Calculated properties

Formula; Space group; Case; Method; Remark; Result
monoclinic Sc-Hf-Al compound ScHf₃Al₈; Cm, monoclinic; Al-site Cd (Cd_Al) (site 2 of 4), 1 in 24; optB88-vdW; -; density of states within about 0.4 eV of the Fermi level 0.376 states/eV per atom
tetragonal Cd₂SnSiP₄; I4̄, tetragonal; (1 0 0) surface, 5.8 Å film; r2SCAN; -; ionization potential 4.95 eV
orthorhombic calcium gold tin nitride (Ca₄AuSnN₂); Amm2, orthorhombic; (0 1 0) surface, 3.5 Å film; PBEsol; doubtful: the cells may differ in a second way, such as a distortion that only some of them made, so their differences needn't come from the stated change; surface energy 0.88 J/m²
Zr4CrZn3; P4/mmm; -; MACE-MPA-0 (machine-learned potential); -; energy of formation -0.17 eV per atom
monoclinic titanium molybdenum silicide (Ti₂Mo₃Si₄); P2₁/c, monoclinic; Si-site Sb (Sb_Si) (next to 4 Mo, 1 Si and 4 Ti), 1 in 16; HSE06; -; density of states within about 0.4 eV of the Fermi level 0.489 states/eV per atom
ZrIr2Si; Cmcm; -; PET-MAD-S 1.6 (machine-learned potential); -; energy of formation -1.01 eV per atom
tetragonal Ba-Bi compound BaBi₂; I4₁/amd, tetragonal; -; SOGGA; -; density of states within about 0.4 eV of the Fermi level 0.527 states/eV per atom
Sr2Au3Al4Sb; P-4m2; Zn substituting for Au (4-fold site), 1 in 12; HSE06; -; substitution energy 0.70 eV